Compound, Space group, System, Theory, Remark, Work function [eV]
intermetallic W2Cr, Cmcm, "(001) face, thickness t = 4.3 Å", DFT-LDA, -, 4.88
intermetallic V4WRu, Cmmm, "(100) face, thickness t = 10.5 Å", optB88-vdW, -, 4.87
intermetallic SrMg2PtGa, -, "(100) film, thickness of about 9 Å, with substitution of the outermost Ga by In", HISS, -, 3.39
SrMg2InGe, I4mm, "(100) surface, 6.8 Å film", r2SCAN+SOC, -, 3.50
WMoS3Se, -, "As substituting for S (site 2 of 3) in a sheet, 5.56% As", HSE, doubtful, 5.87
Ir2Pt, -, "(010) film, about 12 Å thick", HSE, -, 5.77
Hf2ZrIrAu2Al3, Amm2, "(010) face, thickness t = 5.8 Å", r²SCAN, -, 3.58
intermetallic UPt, R-3m, "(11-20) face, thickness t = 5.7 Å", DFT-LDA, -, 3.90
Nb4RhPt3, P4/mmm, "(110) surface, 9.9 Å film", r2SCAN+SOC, -, 4.37
intermetallic RuIr, I41/amd, "(110) face, thickness t = 6.7 Å", DFT-LDA, -, 4.59
In2Te, -, "(110) film, about 12 Å thick, with Ag for the outermost In", r²SCAN, doubtful, 4.40
sodium titanium sulfide NaTiS2, -, "(11-20) film, thickness of about 10 Å, with substitution of the outermost Na by K", r²SCAN, -, 2.87
barium lanthanum oxide Ba4LaO5, I4, "(100) face, thickness t = 4.3 Å", HSEsol, -, 1.94
rock-salt ScSe, Fm-3m, "(110) face, thickness t = 9.5 Å", BEEF-vdW, -, 3.35
rubidium platinum telluride Rb2PtTe2, Immm, "(100) face, thickness t = 6.0 Å", r²SCAN, doubtful, 3.40
intermetallic YAuCuIn, -, "(110) film, thickness of about 10 Å, with substitution of the outermost Au by Cd", HSE, -, 4.12
Nb2BAs, P63/mmc, "(11-20) face, thickness t = 6.7 Å", r²SCAN, -, 4.24
intermetallic PdAu3Sn6, P21/c, "(001) face, thickness t = 4.8 Å", BEEF-vdW, -, 4.55
intermetallic RhSn2, Fm-3m, "(311) face, thickness t = 11.4 Å", GGA-PBEsol, -, 4.59
zirconium niobium molybdenum nitride ZrNb2MoN4, P3m1, "(11-20) face, thickness t = 4.5 Å", GGA-PBEsol, -, 3.91
ZrNb3CN3, P3m1, "(11-20) face, thickness t = 6.1 Å", r²SCAN, -, 3.86
intermetallic MoAl, Fd-3m, "(110) face, thickness t = 4.4 Å", r2SCAN+D3(BJ)-ATM, -, 4.55
intermetallic CaGa4, I4/mmm, "(100) face, thickness t = 8.6 Å", HSE, -, 4.00
tantalum tungsten selenide Ta3WSe8, -, "V_Ta (q = 0) (site 1 of 3) in a sheet, 36-site supercell", GGA-PBEsol, -, 5.28